First-principles data

r2SCAN+SOC predicts that silicon incorporated on the germanium sublattice in YPt2Ge in Pnma (1 in every 8 substituted) (remark: doubtful: it includes the strain energy of another functional's geometry) has a ΔE_sub of -0.61 eV.